{"compound": "KLuTe2", "space_group": "R-3m", "method": "HSE06", "computed lowest direct bandgap [eV]": 3.16, "ρ [g/cm3]": 5.61, "E_hull (compound itself excluded from the hull) [meV atom⁻¹]": -142}